crystal & case & functional & remark & segregation energy E(adatom-bearing top-layer site) − E(atomic layer 5) [eV] & threefold-site surface segregation energy relative to the fifth atomic layer (negative if favorable) [eV] & energy of segregation to atomic layer 3 from atomic layer 5 (negative values favor segregation) [eV] \\
\hline
clean GaN(000$\bar{1}$)-(2×2) with Ga adatoms & neutral S atom on N's site, slab model with a 1.05 nm² lateral cell & HSE06-D3(BJ)//r²SCAN+rVV10 & r2SCAN+rVV10 missed its lab check; the polar slab has an unscreened field; the reference has a trapped carrier, so it depends on that one's depth & -1.57 & -1.52 & -1.03 \\